Si on C's site near the interface of nitrided SiO2 on the polar faces of 4H-SiC, 0.4 Å into the 4H-SiC from interface 2, the C face, (000-1), of 4H-SiC against nitrided SiO2, at a site bonded to 1 O + 3 Si; TASK (remark: one site in one model; includes a wider rearrangement of the stack; not converged with the cell's size; the same calculation in HSE06 missed its lab check); effective electron correlation energy, U_eff, of the defect in charge state +1: 0.52 eV